DFT results

We ran r²SCAN+SOC on Ti7VCN7 (space group R3m) (remark: doubtful: it includes the strain energy of another functional's geometry) and found that its formation energy is -1.7 eV/atom. When CoLa<sub>4</sub>Ni<sub>3</sub>O<sub>10</sub> (space group P-1) is calculated with hybrid DFT (HSE06) (remark: doubtful: the cells may be in different spin or electronic states, so their differences needn't come from the stated change), the energy of mixing from La2Ni2O5 and La2Co2O5 in the C2/c structure is 4.355 meV/atom. We ran DFT (r2SCAN) on ordered ZrIn<sub>0.5</sub>Al<sub>0.125</sub>Ga<sub>0.375</sub> (space group I4/mmm) and found that its volume is 20 Å³/atom. We ran DFT (r2SCAN) on Zr incorporated on the Ti sublattice (Zr<sub>Ti</sub>) in MgNbTi<sub>2</sub> (space group P4/mmm) (1 in 16) and found that its density of states within about 0.4 eV of the Fermi level is 1.230 states/eV per atom.